Calculated properties

With vdW-DF-cx, we obtain for PdS2 (space group Pbca) (biaxially strained by +1% in the (001) plane) (remark: doubtful) a density of states within about 0.4 eV of the Fermi level of 0.260 states/eV per atom.
With LDA, we obtain for Ag7Cd (space group Cmmm) (biaxially strained by -2% in the (010) plane) (remark: doubtful) an energy relative to the unstrained cell of 5.367 meV/atom.